Simulation summary

Crystal & System & Theory & Remark & Result \\
\hline
α-cristobalite SiO$_2$(101) surface with 4.9 single silanols/nm² & etch step (*O)3Si(SH) + HF(g) + H2O(g) → (*O)2SiF(SH) + *OH + H2O(g) (HF breaking the Si-O back bond, with H2O as the proton's relay), cell area 1.63 nm² & HSE06-D3(BJ)//r2SCAN+rVV10 with a ωB97M-V cluster correction & not checked against measurements & co-adsorption energy of both molecules before reaction (negative if bound) -1.25 eV; reaction energy (from the separated reactants to the separated products) 0.50 eV; reaction energy (from the separated reactants to the adsorbed products, before desorption) -0.02 eV \\
Si(100)-(2×1) saturated with coadsorbed NH$_2$ and H (one of each per dimer, NH$_2$ in a same-side arrangement along the row) & etch step (*Si)2(*SiH)Si(NH2) + HF(g) + H2O(g) → (*Si)2SiF(NH2) + *SiH2 + H2O(g) (HF breaking the Si-Si dimer bond, with H2O as the proton's relay), cell area 1.18 nm² & r2SCAN+rVV10 & not checked against measurements & co-adsorption energy of both molecules before reaction (negative if bound) -1.33 eV; reaction energy (from the separated reactants to the separated products) -1.57 eV; reaction energy (from the separated reactants to the adsorbed products, before desorption) -1.98 eV; desorption energy of the gaseous product 0.42 eV \\